First-principles data

* VWGeSi<sub>3</sub> (space group No. 99), (110) face, film thickness 4.5 Å: HSE work function 4.41 eV